## ordered Mg₀.₅Zn₀.₅S₀.₇₅Se₀.₂₅ in Pm, #6, [010] axis strained uniaxially by +1.6%
HSE06 hybrid DFT results
calculated bandgap: 3.43 eV

## In₂GeTe in I4̄2d, #122
SG4 results
compression modulus: 42 GPa

## Ca₂PbBr₆ in C2/m, #12, (001) biaxial strain, ε = +2.4%
evGW0@PBEsol results
calculated bandgap: 5.00 eV

## FePtNi10 in C2/m, -1.6% uniaxial strain along [010]
r2SCAN meta-GGA results
calculated bandgap: 0.00 eV

## Co2PtNiAl2 in P4mm
BEEF-vdW results
compression modulus: 177 GPa

## ordered Ga₀.₅Al₀.₅P₀.₇₅Sb₀.₂₅ in R3m, #160
DFT (PBEsol) results
remark: without LO-TO splitting
ω_max(Γ): 434 1/cm

## Y3Ag2Al in P4/mmm
rev-vdW-DF2 results
average volume per atom: 23.6 Å3/atom

## ordered Sn₀.₅Ge₀.₅O₂ in I4̄m2, #119, under 15 GPa pressure
PET-OMAD-S (machine-learned potential) results
average volume per atom: 11.2 Å3/atom